Computed values

At the r²SCAN level, a (1 0 0)-oriented surface of BaWFeP2 in #119 (film 5.8 angstroms in thickness) (remark: doubtful) shows a surface energy of 1.46 J/m2.